First-principles data

compound & symmetry & system & method & remark & result \\
\hline
ordered Ta0.75Nb0.25Ru3 & Im-3m, no. 229 & - & optB88-vdW & - & DOS near EF (about ±0.4 eV) 1.101 states/eV per atom \\
ordered Ta0.5Nb0.5W3 & Cmmm, no. 65 & C_i× defect, 32 atoms per supercell, pure elements as reference & r2SCAN meta-GGA & - & E_f 1.05 eV \\
2H-zinc selenide & - & Pd_Zn defect, 1 of 18 replaced & PBEsol+DMFT & - & largest long-lived d-shell local moment in the paramagnetic state 0.644 μB; maximum short-time (τ = 0) d-shell moment 0.988 μB \\
Rb2SrCr2O8 & R-3m, no. 166 & - & SOGGA & - & me* 2.62 m0 \\
BaSrNi2Zn2Ge4 & C222 & - & DFT (PBEsol) & - & formation energy per atom -0.43 eV per atom \\
Au3Ag4In2 & C2/m, no. 12 & (100) slab, d_slab = 8.8 Å & DFT (PBEsol) & doubtful & DOS near EF (about ±0.2 eV) 0.354 states/eV per atom \\
La2O & P4/mmm, no. 123 & V_O× defect, 24-atom supercell, La-rich conditions & HSE06 hybrid DFT & doubtful: it includes the strain energy of another functional's geometry & E_f 0.58 eV \\
BaCu2O2 & I41/amd, no. 141 & Zn_Cu defect, 1 of 12 replaced & r2SCAN meta-GGA & - & cell parameter a 5.771 angstrom; lattice parameter c 10.01 angstrom; mean distance between the dopant and its 2 nearest neighbours 1.904 angstrom; change in average atomic volume 1.159 % \\
RhCo5Ni2 & Pmmn, no. 59 & - & DFT (PBEsol) & - & net magnetization 1.33 μB/atom \\
Y4ScCu5 & P4/mmm, no. 123 & - & MACE-MPA-0 (machine-learned potential) & - & formation energy per atom -0.24 eV per atom \\
Ag2HgSiSe3Te & Cm, no. 8 & (010) slab, d_slab = 16.7 Å & r2SCAN meta-GGA & - & ionization energy 5.80 eV \\
NaScS2 & R-3m, no. 166 & - & DFT (PBEsol) & - & calculated Eg^dir 2.396 eV \\